SrPdSb (P6̄m2), (112̄0) slab, 11.3 Å film | PBEsol+DMFT | max. long-lived d moment (PM state): 0.016 Bohr magnetons | highest instantaneous on-site magnetic moment of the d electrons: 0.597 Bohr magnetons | mass enhancement factor: 1.005
WPd₅Cu₄ (P4/mmm), (110) slab, 7.9 Å film | SOGGA | density of states within about 0.2 eV of the Fermi energy: 0.788 states/eV per atom
La8AgCu2 (C2/m) | PET-MAD-S 1.6 (machine-learned potential) | bulk modulus K: 32 GPa
Zr6PtPd (I4/mmm) | EAM (force field) | lowest ω_opt(Γ) (< 0 if imaginary): 64.79 cm^-1
MnCu₃Al₄ (P4/mmm) | PBEsol (remark: without LO-TO splitting) | maximum zone-center phonon frequency (no LO-TO splitting): 342 cm^-1
InAl₄As₃Sb₂ (C2), (100) slab, 14.1 Å film | PBEsol | CBM depth below vacuum: 4.47 eV
Co₅Ni₂Ge₄ (P3m1), cobalt-site platinum (next to 7 Co, 6 Ge and 1 Ni), 1 in 15 | PBEsol | density of states within about 0.4 eV of the Fermi energy: 0.883 states/eV per atom | DOS spin polarization near EF: -27.57 % | maximum atom-resolved spin moment: 1.116 Bohr magnetons
Zr2N2Te (P-3m1) | HSE06 | density of states within about 0.4 eV of the Fermi energy: 0.075 states/eV per atom